crystal & space group & functional & n(Hg 5d) per atom summed over filled states & centroid of the occupied Hg 5d PDOS (E$_{VBM}$ = 0) [eV] & n(Ac 6d) per atom summed over filled states & centroid of the occupied Ac 6d PDOS (E$_{VBM}$ = 0) [eV] & n(Ac 5f) per atom summed over filled states & centroid of the occupied Ac 5f PDOS (E$_{VBM}$ = 0) [eV] \\
\hline
monoclinic Ac$_{2}$HgO$_{4}$ & C2/m & r2SCAN meta-GGA & 9.6 & -6.33 & 1.1 & -1.83 & 0.4 & -1.30 \\